We ran rev-vdW-DF2//r2SCAN+rVV10 on the reaction O-H* + TiBr4 → O-TiBr3* + HBr on methylated amorphous SiO₂ as a model for SiOCH, with 2.8 Si–CH₃ nm⁻² and 1.4 OH nm⁻² (lateral cell area: 1.45 nm²) (remark: r2SCAN+rVV10 missed its lab check on barriers; one patch of a glass that a learned potential made; the slab may have a lower form) and found that its activation barrier from the adsorbed state is 0.45 eV and its ETS relative to the separated reactants is 0.04 eV.
When the reaction SiH3CH3(g) → SiH2CH3* + H* (dissociative adsorption) at neighbouring atoms of two dimers in one row (bare Si and bare Si) on clean Si(001)-2x1 (2.36 nm² slab cell) is calculated with rev-vdW-DF2//r2SCAN+rVV10 (remark: r2SCAN+rVV10 missed its lab check on barriers; a state with two lone dangling bonds may have a lower, spin-polarized form), the activation energy from the adsorbed state is 0.47 eV, the ETS relative to separated reactants is -0.08 eV, the reverse reaction barrier is 1.71 eV and the overall energy barrier (largest rise from any state to a later one) is 0.47 eV.